First-principles data

At the LDA level, a sheet of HgGeTe2 (-1.2% biaxial strain in its plane) shows a theoretical band gap of 0.0 eV. At the PBE level, Y4Ni13C4 (space group Cmmm) shows an average volume per atom of 13 Å³ per atom.